Computed values

monoclinic Al$_{3}$NbRu$_{6}$Ti$_{2}$ (No. 12), $\mathrm{V_{Ru}}$ (q = 0) (next to 4 Al, 1 Nb and 3 Ti), 24-atom cell, chemical potentials of the pure elements by DFT-r2SCAN => energy of formation 2.6 eV
rhombohedral CaF$_{6}$Pt (No. 148), $\mathrm{Lu_{Ca}}$, substituted fraction x = 1/4 by DFT-r2SCAN (remark: doubtful) => length of lattice vector a 5.242 angstrom, lattice parameter c 14.86 angstrom
orthorhombic SSc$_{3}$Se$_{2}$ (No. 71), (100) facet, d$_{slab}$ = 7.5 Å by N12 (remark: doubtful: it includes the strain energy of another functional's geometry) => surface energy σ 0.9 J/m2
tetragonal F$_{6}$NaPdTl$_{2}$ (No. 139), (100) facet, d$_{slab}$ = 11.9 Å by DFT-PBEsol => calculated energy band gap 0.0 eV